Simulation summary

Task: estimate the WC result for Ti3Si (Pm-3n).
Answer: electronic density of states near the Fermi level (within about 0.2 eV) 1.468 states/eV per atom

Task: estimate the PBEsol result for MoCo3Si4 (R3).
Answer: electronic density of states near the Fermi level (within about 0.2 eV) 0.749 states/eV per atom, Voigt–Reuss–Hill shear modulus 95.84 GPa, VRH Young's modulus 249.9 GPa, single-crystal elastic constant C11 341.4 GPa, single-crystal elastic constant C12 127.8 GPa and single-crystal elastic constant C13 154.3 GPa

Q: What does r2SCAN give for stannite copper manganese tin selenide (I-42m) ((001) in-plane biaxial strain of +1%)?
A: The electronic density of states near the Fermi level (within about 0.2 eV) is 0.043 states/eV per atom, the spin polarisation near the Fermi level is 58.49 %, the largest local magnetic moment (spin contribution) is 4.411 μ_B, the strain-induced change in total energy is 0.954 meV/atom and the average in-plane stress (σxx + σyy)/2 (tensile > 0) is 0.643 GPa.

Q: What does r2SCAN give for HgGaSe2 (R-3m)?
A: The electronic density of states near the Fermi level (within about 0.2 eV) is 0.195 states/eV per atom and the Fermi-surface average of vF is 11.17 10⁵ m/s.

Task: estimate the r2SCAN result for Mg2Zn3Al (R-3m) (ε_biax = +1.6% in the (0001) plane, all other strains zero).
Answer: electronic density of states near the Fermi level (within about 0.2 eV) 0.315 states/eV per atom, strain-induced change in total energy 4.172 meV/atom and average in-plane stress (σxx + σyy)/2 (tensile > 0) 2.410 GPa

Task: estimate the MS2 result for BaTiAs2 (P63/mmc) (ε_biax = +3.6% in the (0001) plane, all other strains zero).
Answer: electronic density of states near the Fermi level (within about 0.2 eV) 0.260 states/eV per atom

Q: What does PBEsol give for TiGaSi (Cmcm)?
A: The electronic density of states near the Fermi level (within about 0.2 eV) is 0.514 states/eV per atom, the Voigt–Reuss–Hill shear modulus is 91.40 GPa, the VRH Young's modulus is 221.7 GPa, the Poisson's ratio νH in the Hill approximation is 0.213, the polycrystalline longitudinal sound velocity is 6.754 km s⁻¹ and the transverse acoustic velocity vT in polycrystalline form is 4.079 km s⁻¹.

Task: estimate the LDA result for Mn3Pt2 (P4/mmm) (constrained to the Mn3Ni2 lattice).
Answer: electronic density of states near the Fermi level (within about 0.2 eV) 1.615 states/eV per atom, spin polarisation near the Fermi level 12.45 % and largest local magnetic moment (spin contribution) 2.591 μ_B

Task: estimate the PBEsol result for Zr5TiSn2 (I4/mmm) (strained +3% in shear between [001] and [110]).
Answer: electronic density of states near the Fermi level (within about 0.2 eV) 1.230 states/eV per atom, strain-induced change in total energy 4.391 meV/atom and shear component of the stress tensor 2.233 GPa

Task: estimate the HSE06 result for CoPt2Cu (Pmmm).
Answer: electronic density of states near the Fermi level (within about 0.2 eV) 0.338 states/eV per atom, spin polarisation near the Fermi level -21.04 % and largest local magnetic moment (spin contribution) 2.473 μ_B

Task: estimate the r2SCAN result for MgIr2 (Fd-3m).
Answer: electronic density of states near the Fermi level (within about 0.2 eV) 0.845 states/eV per atom, ħω_p (directional average) 3.960 eV and orientation-averaged ρλ product 11.29 10⁻¹⁶ Ω m²

Task: estimate the r2SCAN result for Ca2N2S (C2/c) (ε = +1.6% along [010], all other strain components zero).
Answer: electronic density of states near the Fermi level (within about 0.2 eV) 0.488 states/eV per atom, strain-induced change in total energy 1.165 meV/atom and axial stress under uniaxial loading (tensile positive) 1.261 GPa

Task: estimate the MS1 result for SrMg2InSn (I4mm).
Answer: electronic density of states near the Fermi level (within about 0.2 eV) 0.257 states/eV per atom

Task: estimate the optB86b-vdW result for Sr5Mg (P-6m2).
Answer: electronic density of states near the Fermi level (within about 0.2 eV) 1.351 states/eV per atom

Task: estimate the HSE06 result for LaRuGe2 (R-3m) (constrained to the LaNiGe2 lattice).
Answer: electronic density of states near the Fermi level (within about 0.2 eV) 0.426 states/eV per atom and Fermi-surface average of vF 5.630 10⁵ m/s

Q: What does PBEsol give for Zr2InN MAX phase ((0001) in-plane biaxial strain of +0.75%)?
A: The electronic density of states near the Fermi level (within about 0.2 eV) is 0.422 states/eV per atom, the strain-induced change in total energy is 1.388 meV/atom and the average in-plane stress (σxx + σyy)/2 (tensile > 0) is 1.694 GPa.

Task: estimate the optB88-vdW result for Ir2CoAl3 (P4/mmm).
Answer: electronic density of states near the Fermi level (within about 0.2 eV) 0.279 states/eV per atom, spin polarisation near the Fermi level 8.32 % and largest local magnetic moment (spin contribution) 0.346 μ_B

Q: What does r²SCAN+SOC give for AgAl (Cmme) (remark: doubtful)?
A: The electronic density of states near the Fermi level (within about 0.2 eV) is 0.231 states/eV per atom.

Task: estimate the PBEsol result for manganese gallium nitride (Mn3GaN) (Pm-3m) (remark: doubtful: the cells may be in different spin or electronic states, so their differences needn't come from the stated change).
Answer: electronic density of states near the Fermi level (within about 0.2 eV) 0.680 states/eV per atom

In the lab, unstrained Cu (Fm-3m) shows a plasma energy of 9.3 eV (optical constants), a plasma energy of 9.3 eV (bulk, Drude parameter) and a plasma energy of 8.7 eV (Drude fit with constant interband permittivity).
Q: What does r²SCAN+D3(BJ)-ATM give for fcc copper (ε = +2% along [001], all other strain components zero)?
A: The electronic density of states near the Fermi level (within about 0.2 eV) is 0.286 states/eV per atom, the Fermi-surface average of vF is 11.38 10⁵ m/s, the ħω_p (directional average) is 9.237 eV, the in-plane Drude plasma frequency is 9.235 eV, the ħω_p,c is 9.241 eV and the orientation-averaged ρλ product is 6.603 10⁻¹⁶ Ω m².

Q: What does BLYP give for TiNb4 (R-3m)?
A: The electronic density of states near the Fermi level (within about 0.2 eV) is 1.666 states/eV per atom.

Q: What does mBEEF give for TiCo2Pt (P4/mmm) ((001) in-plane biaxial strain of -1.5%) (remark: doubtful)?
A: The electronic density of states near the Fermi level (within about 0.2 eV) is 0.367 states/eV per atom, the Fermi-surface average of vF is 3.905 10⁵ m/s, the spin polarisation near the Fermi level is -84.07 %, the largest local magnetic moment (spin contribution) is 1.426 μ_B, the strain-induced change in total energy is 7.365 meV/atom and the average in-plane stress (σxx + σyy)/2 (tensile > 0) is -6.035 GPa.

Q: What does r²SCAN+rVV10 give for K (Im-3m) (+2% biaxial strain in the (001) plane)?
A: The electronic density of states near the Fermi level (within about 0.2 eV) is 0.705 states/eV per atom, the Fermi-surface average of vF is 8.899 10⁵ m/s, the strain-induced change in total energy is 0.663 meV/atom and the average in-plane stress (σxx + σyy)/2 (tensile > 0) is 0.069 GPa.

Q: What does HISS give for ZrTiGe2Sb2 (P4mm)?
A: The electronic density of states near the Fermi level (within about 0.2 eV) is 0.302 states/eV per atom.

Q: What does r²SCAN+rVV10 give for Hf4RhIn (P4/mmm) (ε_biax = +2.4% in the (001) plane, all other strains zero)?
A: The electronic density of states near the Fermi level (within about 0.2 eV) is 0.619 states/eV per atom.

Task: estimate the PBEsol result for Hf2V3Co (R-3m) (-1% uniaxial strain along [11-20]).
Answer: electronic density of states near the Fermi level (within about 0.2 eV) 0.826 states/eV per atom, strain-induced change in total energy 0.744 meV/atom and axial stress under uniaxial loading (tensile positive) -1.492 GPa

Task: estimate the vdW-DF3-opt1 result for SrIrGe2 (R-3m).
Answer: electronic density of states near the Fermi level (within about 0.2 eV) 0.573 states/eV per atom and Fermi-surface average of vF 4.243 10⁵ m/s

Q: What does HSE06 give for molybdenum mononitride (MoN) (P63/mmc) ((11-20) in-plane biaxial strain of +1.2%)?
A: The electronic density of states near the Fermi level (within about 0.2 eV) is 0.285 states/eV per atom, the strain-induced change in total energy is 7.463 meV/atom and the average in-plane stress (σxx + σyy)/2 (tensile > 0) is 10.00 GPa.

Task: estimate the PBEsol result for LuPd2Ag (P4/mmm).
Answer: electronic density of states near the Fermi level (within about 0.2 eV) 0.413 states/eV per atom, Fermi-surface average of vF 2.748 10⁵ m/s, Voigt–Reuss–Hill shear modulus 52.95 GPa, VRH Young's modulus 141.1 GPa, single-crystal elastic constant C11 193.0 GPa and single-crystal elastic constant C12 103.8 GPa

Task: estimate the r²SCAN+D3(BJ) result for Zr3S4Te2 (P3m1) (ε_biax = -3% in the (0001) plane, all other strains zero).
Answer: electronic density of states near the Fermi level (within about 0.2 eV) 0.255 states/eV per atom, strain-induced change in total energy 21.12 meV/atom and average in-plane stress (σxx + σyy)/2 (tensile > 0) -4.469 GPa

Q: What does PBEsol+SOC give for NiIn2 (I4/mcm) (remark: doubtful)?
A: The electronic density of states near the Fermi level (within about 0.2 eV) is 0.445 states/eV per atom.

Task: estimate the LDA result for Ag4SnSb (P4/mmm) ((110) in-plane biaxial strain of +1%).
Answer: electronic density of states near the Fermi level (within about 0.2 eV) 0.323 states/eV per atom, strain-induced change in total energy 1.959 meV/atom and average in-plane stress (σxx + σyy)/2 (tensile > 0) 1.525 GPa